Simulation summary

With MACE-MPA-0+D3(BJ) (machine-learned potential), we obtain for Hg6MgS2Se5 (R3m) (remark: without LO-TO splitting) a maximum zone-center phonon frequency (no LO-TO splitting) of 290 cm^-1.

With PET-OMat-S (machine-learned potential), we obtain for trigonal TlYGeI6 (P312) a volume per atom of 45.5 Å³/atom.